At the r²SCAN level, a Ga atom (bonded to 5 O; to 4 O without the defect; 2.48 Å from the defect) at interstitial H (charge -1; as a hydroxyl; nearest metals Ga at 2.5 Å, Zn at 2.7 Å, In at 3.0 Å, In at 3.2 Å and Zn at 3.6 Å) in amorphous form of InGaZnO4 (remark: such values missed their lab check; a learned potential made the glass; metals trap two of the electrons, and in HSE06 such forms are almost never as stable as charge +1; includes a lasting rearrangement of the glass) shows a quadrupole interaction constant C_Q of the ⁷¹Ga nucleus of 21.4 MHz and an EFG asymmetry parameter η of 0.88.
According to LAK on r2SCAN geometries, a Ga atom (bonded to 4 O at 1.83 to 1.89 Å) (the lower in coupling of 2 such) in amorphous multicomponent oxide with In, Ga and Zn cations in a mole ratio of 1:1:2 (quenched structure 4, no defects) (remark: such values missed their lab check; a learned potential made the glass) has a quadrupole interaction constant C_Q of the ⁷¹Ga nucleus of -13.3 MHz.
According to r²SCAN, a Ga atom (bonded to 5 O; 3.55 Å from the defect) at an O vacancy holding one H (charge +1; as H on metal; the missing O was bonded to 1 In, 1 Ga and 1 Zn; nearest metals Ga at 1.8 Å, Zn at 1.9 Å, In at 2.2 Å, In at 3.5 Å and Ga at 3.5 Å) in amorphous multicomponent oxide with In, Ga and Zn cations in a mole ratio of 2:1:2 (remark: such values missed their lab check; a learned potential made the glass) has a quadrupole interaction constant C_Q of the ⁷¹Ga nucleus of 15.9 MHz and an EFG asymmetry parameter η of 0.34.
At the LAK on r2SCAN geometries level, a Ga atom (bonded to 4 O at 1.81 to 1.97 Å) in a-InGaO (In:Ga = 1:1) (quenched structure 3, no defects) (remark: such values missed their lab check; a learned potential made the glass) shows a quadrupole interaction constant C_Q of the ⁷¹Ga nucleus of 29.8 MHz.